Calculated properties

crystal; case; method; remark; ΔE_B(In 1s, initial state) with respect to the pristine-film In average [eV]; In 1s binding energy shift in the initial-state approximation, relative to the same atom without the defect [eV]
amorphous InGaZnO4 of low density (4.75 g/cm³); "In atom (bonded to 5 O; 3.12 Å from the defect) at an O vacancy holding two H (charge +2; as one H on metal and a hydroxyl; the missing O was bonded to 1 In and 3 Zn; nearest metals Zn at 1.9 Å, In at 1.9 Å, Zn at 2.0 Å, Zn at 3.1 Å and Zn at 3.2 Å)"; r2SCAN; "not checked against measurements; a learned potential made the glass; without the cell's charged background, about 0.2 eV higher per unit of positive charge; with the core hole its sign may differ"; 0.24; 0.40